PBEsol run on Cd3Zn2S3Se2 (space group Imm2), (100) surface, 6.0 Å film finished: γ_surf = 0.44 J/m²
HSE06 run on Co2Pt3 (space group I4/mmm), (110) surface, 7.6 Å film (remark: doubtful: it includes the strain energy of another functional's geometry) finished: γ_surf = 1.91 J/m²
PET-OMat-S (machine-learned potential) run on Pd₂BaSb₂(100) surface (space group P4/nmm), t_film = 7.1 Å finished: γ_surf = 0.57 J/m²
r2SCAN run on Zn₄Ba₃Ge₂(010) surface (space group C2/m), t_film = 4.4 Å finished: γ_surf = 0.68 J/m²
LDA run on CoYGe₂(100) surface (space group Cmcm), t_film = 6.1 Å (remark: doubtful: it includes the strain energy of another functional's geometry) finished: γ_surf = 1.72 J/m²
LDA run on Ca₂TeCl₂(11-20) surface (space group P-3m1), t_film = 9.0 Å finished: γ_surf = 0.55 J/m²
HSE06 run on SnRh₆Mg₅(010) surface (space group Cmmm), t_film = 19.7 Å (remark: doubtful: it includes the strain energy of another functional's geometry) finished: γ_surf = 1.73 J/m²
PBEsol run on Ga₄PtIr₃(110) surface (space group P4/mmm), t_film = 6.2 Å finished: γ_surf = 1.74 J/m²
r2SCAN run on AuRhFe₂(100) surface (space group I4/mmm), t_film = 3.8 Å (remark: doubtful: this method may have relaxed the cell to another structure than the given one) finished: γ_surf = 1.87 J/m²
HSE06 run on Co3Ni (space group Pmmn), (100) surface, 4.0 Å film (remark: doubtful: it includes the strain energy of another functional's geometry) finished: γ_surf = 1.72 J/m²
PET-MAD-S 1.6 (machine-learned potential) run on TlAsSe₃(100) surface (space group P2₁), t_film = 19.1 Å finished: γ_surf = 0.29 J/m²
HSE06 run on Cs₅F₄Cl(100) surface (space group C2/m), t_film = 12.5 Å finished: γ_surf = 0.17 J/m²